Computed values

Fe4PdNi5 (space group Pmmm) was studied in r2SCAN, where its bulk modulus equals 193 GPa.

BaPd₂Ge (space group P6₃/mmc) was studied in PET-OMat-S (machine-learned potential), where its bulk modulus equals 55 GPa.

Sc₄AlN₃ (space group P6₃/mmc) was studied in MACE-MPA-0 (machine-learned potential), where its bulk modulus equals 122 GPa.

Within r2SCAN, Cs₂ZnSnTe₃Se (space group Cm) is found to have a bulk modulus of 18 GPa.